[revTPSS] Ir3Nd5 (P4/ncc): average volume per atom = 25 Å³ per atom
[DFT-r2SCAN] CN (R-3m): average volume per atom = 11 Å³ per atom